First-principles data

Task: estimate the hybrid DFT (HSE06) result for the Si_Hf-N_O associate in monoclinic HfO₂.
Answer: E_bind (Fermi level in the middle of the gap, isolated defects minus complex) 0.52 eV and E_bind (neutral defects, isolated defects minus complex) 0.82 eV